Calculated properties

When the reaction SiMe3(NMe2) → SiMe3* + NMe2* (SiMe3(NMe2) = (dimethylamino)trimethylsilane) on hydroxylated (-111) surface of monoclinic ZrO2, with 4.5 bridging OH groups per nm² (1.33 nm² cell) is calculated with ωB97M-V//r²SCAN+rVV10 (remark: not checked against measurements), the ΔE_rxn (separated reactants → adsorbed products, surface annealed) is -0.90 eV. We ran r²SCAN+rVV10 on the reaction Si-CH3 + H2O → Si-OH + CH4 of one molecule with one Si-CH3 bond in hydrogenated amorphous silicon carbide (SiC:H) with 42% H (modelled as Si40C44H60) (at one 1.88 Å bond picked for a low transition state, with the attacked Si bonded to 2 C and 2 Si, and the leaving C to 3 H and 1 Si at angles of 108°, 109° and 114° to the bond, in the product) (remark: the glass is a bond-switching model) and found that its Bader charge on the attacked Si atom is 1.56 e and its net Bader charge on the reacting molecule's O is -1.44 e. When a free-standing 1.84 nm diameter [100] nanowire of RuAl [#221] (60 atoms per repeat, as Al30Ru30) is calculated with PBEsol on rescaled r²SCAN geometries (remark: not checked against measurements), the E − E_bulk per atom at 0 K is 0.497 eV/atom and the excess energy normalized by the nominal surface area at 0 K is 2.78 J m⁻². We ran BEEF-vdW on rev-vdW-DF2 geometries on an ordered monolayer of the phosphonic acid C10H6F17O3P (R-PO(OH)2 → RPO3H* + H*, R = 1H,1H,2H,2H-perfluorodecyl, H* on a surface anion) on pristine anatase TiO2(101) (3.45 molecules per nm², 2 per cell) (remark: this kind of calculation missed its lab check; such changes were mostly too negative) and found that its vacuum level shift ΔE_vac on coating, excluding band bending is 0.48 eV. When an O atom (bonded to 1 In and 2 Ga; 2.62 Å from the defect) at interstitial H (charge -1; as H on metal; nearest metals Ga at 1.6 Å, Zn at 1.7 Å, Ga at 2.5 Å, Ga at 3.0 Å and In at 3.0 Å) in a-InGaZnO (In:Ga:Zn = 2:3:1) is calculated with HSE06 on r²SCAN geometries (remark: such values missed their lab check; a learned potential made the glass; usually not the lowest form at this charge; includes a lasting rearrangement of the glass), the C_Q (e²qQ/h) of ¹⁷O is 3.79 MHz. We ran CCSD(T)//PBE0-D3(BJ) on the gas-phase reaction Ru(EtCp)2 → Ru(EtCp) + EtCp (remark: not checked against measurements) and found that its reaction enthalpy at 298 K is 611.4 kJ mol⁻¹. When methoxo(methyl)bis(methylcyclopentadienyl)hafnium adsorbed on a full inhibitor layer of butylphosphonic acid (bound by BuPO3H2 → PC4H10O3* + ½ H2; 5.7 per nm²) on bare Ru(0001) surface (1.57 nm² cell) is calculated with r²SCAN+rVV10 (remark: not checked against measurements; the reference layer relaxed to a lower form), the molecular ΔE_ads (negative for binding) is -0.67 eV. We ran r²SCAN-D4//ωB97X-D3(BJ) on gaseous WO2(NMe2)2 (name: bis(dimethylamido)dioxotungsten) (remark: not checked against measurements) and found that its first vertical ionization energy is 7.95 eV, its AIE is 7.85 eV, its adiabatic EA is 0.38 eV and its anion VDE is 1.40 eV.